First-principles data

compound	system	theory	remark	result
bare Cu(100)	Co atom (in C6H5CoO; bonded to 6 C, and to 4 Cu of the surface) of the adsorbed product of the step CoCp(CO)2 → Co(C5H5)(CO)* + CO*, coverage 0.99 per nm²	r²SCAN on r²SCAN+rVV10 geometries	the product may have lower forms	Bader charge on Co in the ground state 0.39 e; final-state partial charge on Co from Bader analysis, including the charge of the core hole 0.29 e; Bader electrons gained by the adsorbate upon core-hole creation (overestimates the charge transfer) 0.96
interstitially incorporated Co in amorphous Na₂Si₂O₅	q = 0, mean over supercells	r²SCAN	a learned potential made the glass	Bader charge on the cobalt (Co) atom before migration 0.34 e; net spin moment at the start of migration 1 μB; distance from Co to its nearest atom at the start of migration 1.83 Å; deformation energy of the glass, initial site of the hop 3.44 eV
hydroxyl-covered (0001) face of alpha-Al₂O₃ bearing 15.3 bridged OH groups per square nanometre	Co atom (in C2CoO2; bonded to 2 C, and to 2 O of the surface) of the adsorbed product of the step O-H* + CoCp(CO)2 → O-Co(CO)2* + CpH, 0.73 nm⁻² coverage	r²SCAN on r²SCAN+rVV10 geometries	the product may have lower forms; less sure, as electrons probably drifted into a level that the hole pulls down	final-state partial charge on Co from Bader analysis, including the charge of the core hole 0.73 e; Bader electrons gained by the adsorbate upon core-hole creation (overestimates the charge transfer) 0.46
an extra Co atom in hydrogenated amorphous silicon carbonitride (SiCN:H) with 21% H	charge +1, mean over cells' lowest sites	r²SCAN	the glass is a bond-switching model; the guest binds to a flaw of the glass in some cells	Bader charge on the Co atom 0.52 e; spin moment of the whole cell (N↑ − N↓) 1 μB
bare Co(0001)	surface Co atom (bonded to 9 Co, and to Cl of the adsorbate; 0.1 Å above the adsorbate-free surface's top heavy atom; one of 4 alike) beside intact adsorbed TaCl5, coverage 1.19 per nm²	r²SCAN on r²SCAN+rVV10 geometries	-	Bader charge on Co in the ground state 0.11 e; final-state partial charge on Co from Bader analysis, including the charge of the core hole -0.01 e; ground-state local spin moment of Co 1.83 μB; Co local magnetic moment (spin part, with core hole) 0.49 μB